Simulation summary

When Fe₂Co₃Ga (space group P3̄m1, #164) is calculated with GGA-PBEsol, the bulk modulus is 214 GPa.